DFT results

PBE+D3 predicts that In<sub>3</sub>Ga<sub>2</sub>AlSb<sub>6</sub> (C222) (remark: doubtful: it includes the strain energy of another functional's geometry) has an enthalpy of formation of -0.13 eV per atom.